DFT results

According to r2SCAN, Zn3PbSe4 in Pm-3m (remark: doubtful: the cell and its end members may not have kept one structure) has a PbSe–ZnSe mixing energy (Fm-3m endmembers as reference) of 144.0 meV per atom.
According to r²SCAN+rVV10, a neutral Fe-on-Mn antisite in Ti2MnFeRh2Al2 in P-4m2 (32-atom cell) (remark: doubtful) has a mean density of states in a window of roughly ±0.4 eV centred on E_F of 0.251 states/eV per atom, a spin polarization P close to the Fermi level of -15.32 %, a total spin magnetic moment of the cell of 2.986 Bohr magnetons and a maximum atom-resolved spin moment of 3.569 Bohr magnetons.
At the HSE06+D3 level, a freestanding sheet of TiS2I2 in C2/m, #12 (3L) shows a computed smallest valence-to-conduction band gap at the same k-point of 1.828 eV.
At the HSE06 level, the neutral C interstitial (C_i) in Sc8Te in P-62m, #189 (calculated in a cell of 27 atoms) shows a mean density of states in a window of roughly ±0.4 eV centred on E_F of 0.652 states/eV per atom.
According to r2SCAN, Mn2ZrWO8 in Cmmm, #65 (remark: not the ground state) has a formation energy of -2.5 eV atom⁻¹.
At the PBEsol level, the (100) face of CeZn2Al2 in I4/mmm, #139 (4.2-Å-thick slab) shows a surface energy σ of 1.4 J/m^2.
At the HSE06+D3(BJ) level, Mg at the Ta position (MgTa) in 2H-tantalum disulfide (1 out of 8) (remark: doubtful: the cells may differ in a second way, such as a distortion that only some of them made, so their differences needn't come from the stated change) shows a mean density of states in a window of roughly ±0.4 eV centred on E_F of 0.410 states/eV per atom.
At the HSE06 level, a neutral vacant As site (VAs) (site 3 of 3) in In8PAs3Sb4 in Pm, #6 (32 atoms per supercell, pure elements as reference) (remark: doubtful: it includes the strain energy of another functional's geometry) shows a defect formation enthalpy ΔH_f of 2.8 eV.